## In7As5Sb2 [I-4m2], Pb(In) center (site 4 of 4), 1 of 14 replaced
r²SCAN results
unit cell dimension a: 4.439 Å
length of lattice vector c: 43.84 Å
average of the 4 shortest interatomic distances from the doping site: 2.808 Å
lattice volume change on a per-atom basis: 1.649 %